First-principles data

Formula	Space group	Case	Functional	Remark	Defect formation energy [eV]
Ca4Y3ScTe8	R-3m, No. 166	neutral yttrium self-interstitial, supercell size: 32 atoms, reference: pure elements	PET-MAD-S 1.6 (machine-learned potential)	-	2.54
InGa6AlSb8	P1, No. 1	neutral indium on the antimony site (site 5 of 8), supercell size: 32 atoms, reference: pure elements	r2SCAN	-	1.40
Ag12Ga3Sn	P4/mmm, No. 123	neutral silver vacancy (site 2 of 5), supercell size: 32 atoms, reference: pure elements	r²SCAN+SOC	doubtful: it includes the strain energy of another functional's geometry	0.50
Mg14ZnSi	P-6m2	neutral Mg vacancy (next to 10 Mg, 1 Si and 1 Zn), 32-atom cell, from the pure elements	r²SCAN+rVV10	doubtful: it includes the strain energy of another functional's geometry	0.75
RaThN2	P6_3/mmc, No. 194	neutral argon in an interstitial position, supercell size: 32 atoms, reference: pure elements	r²SCAN+D3(BJ)-ATM	-	5.93
Ti4Co7Ge6	Im-3m, No. 229	neutral cobalt vacancy (6-fold site), supercell size: 34 atoms, reference: pure elements	r2SCAN	doubtful: it includes the strain energy of another functional's geometry	1.90
Cs2LuAgBr6	Fm-3m, No. 225	neutral oxygen in an interstitial position, supercell size: 30 atoms, reference: pure elements	r2SCAN	-	0.41
In2GaAl4P7	Cm	neutral Al vacancy (site 4 of 4), 28-atom cell, from the pure elements	MACE-MPA-0 (machine-learned potential)	-	3.51